Computed values

formula & case & theory & remark & result \\
\hline
methylated amorphous SiO2 (a model of SiOCH), with 2.8 Si-CH3 and 1.4 OH per nm² & reaction O-H* + SiH3(nBu) → O-SiH2(nBu)* + H2 (SiH3(nBu) = butylsilane), 1.45 nm² cell, gas at 10 Pa & transition-state theory on ωB97M-V//r2SCAN+rVV10 & r2SCAN+rVV10 missed its lab check on sticking probabilities; one patch of a glass that a learned potential made; the slab may have a lower form & Arrhenius activation energy of the reaction from the adsorbed state at 250 °C 1.61 eV; log10 of the rate constant from the adsorbed state in s⁻¹ at 250 °C -3.8; log10 of the rate constant of the reverse reaction in s⁻¹ at 250 °C -13.3; log10 of the probability of reaction per gas-surface collision at 250 °C -15.7 \\
pristine Cu(111) & reaction [C5H4N]* + Ru(tmm)(CO)3 → [C5H4N]Ru(tmm)(CO)2* + CO (Ru(tmm)(CO)3 = tricarbonyl(trimethylenemethane)ruthenium) at a full inhibitor layer of pyridine (bound by pyridine → C5H4N* + ½ H2; 4.7 per nm²), 1.48 nm² cell, gas at 10 Pa & transition-state theory on optB88-vdW//r2SCAN+rVV10 & not checked against measurements; from a constrained structure, not a true saddle; with estimated vibrations & Arrhenius activation energy of the reaction from the adsorbed state at 250 °C 2.89 eV; log10 of the rate constant from the adsorbed state in s⁻¹ at 250 °C -14.8; log10 of the probability of reaction per gas-surface collision at 250 °C -27.6 \\
amorphous Si3N4 with 4.3 NH2 and 4.3 NH per nm² & reaction N-H* + MoO2Cl2 → N-MoO2Cl* + HCl at a full inhibitor layer of acetylacetone (enol) (bound by Hacac + NH2* → C5H7O2* + NH3; 3.4 per nm²), less one molecule per cell,, 1.16 nm² cell, gas at 10 Pa & transition-state theory on HSE06-D3(BJ)//r2SCAN+rVV10 & not checked against measurements; its edge-sharing tetrahedra may be unusually reactive; one patch of a glass that a learned potential made; the slab has a lower form; with estimated vibrations & Arrhenius activation energy of the reaction from the adsorbed state at 400 °C 1.07 eV; log10 of the rate constant from the adsorbed state in s⁻¹ at 400 °C 5.2; log10 of the rate constant of the reverse reaction in s⁻¹ at 400 °C 11.2; log10 of the probability of reaction per gas-surface collision at 400 °C -6.2 \\
clean (100)-oriented TiN surface & reaction Mo(PhEt)2 → C16H19Mo* + H* (by C-H scission, on the surface's metal atoms; Mo(PhEt)2 = bis(ethylbenzene)molybdenum) at a full inhibitor layer of pyridine (bound by pyridine → C5H4N* + ½ H2; 4.5 per nm²), less one molecule per cell,, 1.78 nm² cell, gas at 10 Pa & transition-state theory on r2SCAN+rVV10 & not checked against measurements; an unconfirmed saddle; with estimated vibrations & Arrhenius activation energy of the reaction from the adsorbed state at 250 °C 1.96 eV; log₁₀ of the Arrhenius prefactor for the surface reaction starting from the adsorbed state, in s⁻¹, at 250 °C 12.8; log10 of the rate constant from the adsorbed state in s⁻¹ at 250 °C -6.1 \\
pristine W(110) & reaction [C4H3N]H* + HfCp(NMe2)3 → [C4H3N]Hf(C5H5)(NMe2)2* + HNMe2 (HfCp(NMe2)3 = (cyclopentadienyl)tris(dimethylamido)hafnium) at a full inhibitor layer of pyrrole (bound by pyrrole → C4H4N* + ½ H2; 4.7 per nm²), 1.48 nm² cell, gas at 10 Pa & transition-state theory on rev-vdW-DF2//r2SCAN+rVV10 & not checked against measurements; an unconfirmed saddle; with estimated vibrations & Arrhenius activation energy of the reaction from the adsorbed state at 250 °C 1.37 eV; log10 of the rate constant from the adsorbed state in s⁻¹ at 250 °C -5.0; log10 of the rate constant of the reverse reaction in s⁻¹ at 250 °C 10.7; log10 of the probability of reaction per gas-surface collision at 250 °C -16.2 \\
amorphous HfO$_2$ surface with an OH density of 6.7 nm⁻² & reaction O-H* + HfCp2Me2 → O-Hf(C5H5)2Me* + CH4 (HfCp2Me2 = bis(cyclopentadienyl)dimethylhafnium) at a full inhibitor layer of (dimethylamino)trimethylsilane (bound by SiMe3(NMe2) + H* → SiC3H9* + C2H7N; 2.5 per nm²), 1.19 nm² cell, gas at 10 Pa & transition-state theory on HSE06-D3(BJ)//r2SCAN+rVV10 & not checked against measurements; one patch of a glass that a learned potential made; with estimated vibrations & Arrhenius activation energy of the reaction from the adsorbed state at 250 °C 2.15 eV; log10 of the rate constant from the adsorbed state in s⁻¹ at 250 °C -9.5; log10 of the rate constant of the reverse reaction in s⁻¹ at 250 °C -10.7; activation energy from the local Arrhenius slope for gaseous product desorption at 250 °C 0.05 eV; base-10 logarithm of the product desorption rate constant in s⁻¹ at 250 °C 12.4; log10 of the probability of reaction per gas-surface collision at 250 °C -20.0 \\
pristine Ru(0001) & reaction [C5H6O2]H* + Hf(OtBu)4 → [C5H6O2]Hf(OtBu)3* + tBuOH (Hf(OtBu)4 = tetrakis(tert-butoxo)hafnium) at a full inhibitor layer of acetylacetone (enol) (bound by Hacac → C5H7O2* + ½ H2; 2.5 per nm²), 1.57 nm² cell, gas at 10 Pa & transition-state theory on optB88-vdW//r2SCAN+rVV10 & not checked against measurements; with estimated vibrations & Arrhenius activation energy of the reaction from the adsorbed state at 250 °C 0.80 eV; log10 of the rate constant from the adsorbed state in s⁻¹ at 250 °C 4.1; log10 of the rate constant of the reverse reaction in s⁻¹ at 250 °C 8.0; activation energy from the local Arrhenius slope for gaseous product desorption at 250 °C 1.15 eV; base-10 logarithm of the product desorption rate constant in s⁻¹ at 250 °C 3.3; log10 of the probability of reaction per gas-surface collision at 250 °C -8.2 \\
pristine Mo(110) & reaction HfCp(OMe)3 → C8H13HfO3* + H* (by C-H scission; HfCp(OMe)3 = (cyclopentadienyl)trimethoxohafnium), 1.12 nm² cell, gas at 10 Pa & transition-state theory on rev-vdW-DF2//r2SCAN+rVV10 & this method missed its lab check on sticking probabilities & Arrhenius activation energy of the reaction from the adsorbed state at 250 °C 0.18 eV; log10 of the rate constant from the adsorbed state in s⁻¹ at 250 °C 10.7; log10 of the rate constant of the reverse reaction in s⁻¹ at 250 °C 5.5; log10 of the probability of reaction per gas-surface collision at 250 °C 0.0 \\
amorphous Al2O3 with 7.2 OH per nm² & reaction [C2H5O]* + Hf(NMe2)4 → NMe2* + [C2H5O]Hf(NMe2)3 (Hf(NMe2)4 = tetrakis(dimethylamido)hafnium) at a full inhibitor layer of ethanol (bound by EtOH + OH* → C2H5O* + H2O; 5.4 per nm²), 1.11 nm² cell, gas at 10 Pa & transition-state theory on r2SCAN+rVV10 & not checked against measurements; from a constrained structure, not a true saddle; one patch of a glass that a learned potential made; the products lie above the transition state; the slab has a lower form; with estimated vibrations & Arrhenius activation energy of the reaction from the adsorbed state at 250 °C 1.10 eV; log₁₀ of the Arrhenius prefactor for the surface reaction starting from the adsorbed state, in s⁻¹, at 250 °C 9.9; log10 of the rate constant from the adsorbed state in s⁻¹ at 250 °C -0.7; log10 of the probability of reaction per gas-surface collision at 250 °C -13.0 \\
H-passivated Si(100)-2×1 with each dimer atom bonded to one H & reaction Si-H* + Si2Cl6 → Si-Cl* + SiH(SiCl3)Cl2, 1.18 nm² cell, gas at 10 Pa & transition-state theory on rev-vdW-DF2//r2SCAN+rVV10 & this method missed its lab check on sticking probabilities & Arrhenius activation energy of the reaction from the adsorbed state at 250 °C 1.35 eV; log10 of the rate constant from the adsorbed state in s⁻¹ at 250 °C -0.3; log10 of the rate constant of the reverse reaction in s⁻¹ at 250 °C 0.2; log10 of the probability of reaction per gas-surface collision at 250 °C -14.1 \\
clean Si$_{0.5}$Ge$_{0.5}$(100)-p(2×2) with buckled dimers & reaction SiH3Me → SiH2Me* + H* (SiH3Me = methylsilane), 1.22 nm² cell, gas at 10 Pa & transition-state theory on rev-vdW-DF2//r2SCAN+rVV10 & this method missed its lab check on sticking probabilities; a lower path may exist; one random arrangement of the alloy & Arrhenius activation energy of the reaction from the adsorbed state at 250 °C 0.44 eV; log10 of the rate constant from the adsorbed state in s⁻¹ at 250 °C 8.5; log10 of the rate constant of the reverse reaction in s⁻¹ at 250 °C -2.0; log10 of the one-way (forward) rate per site in s⁻¹ at 250 °C, with no reverse reaction 1.3 \\